Crystal, System, Method, Remark, r(Mg_attacked–O_leaving) [Å], Mg(attacked)–N(molecule) distance [Å], d(N_molecule–H_transferred) [Å], Distance of the transferred hydrogen atom from the leaving oxygen atom [Å]
amorphous CaMgSi2O6 network, "reaction Mg-O + NH3 → Mg-NH2 + H-O of one molecule with one Mg-O bond, at one 2.1 Å bond picked for a low transition state, with the attacked Mg bonded to 5 O, and the leaving O to 1 Si, 2 Mg and 1 Ca at angles of 94°, 96° and 163° to the bond, with the molecule beside it, before it reacts", r2SCAN+rVV10, a learned potential made the glass; other bonds change too, 3.12, 2.11, 1.03, 2.29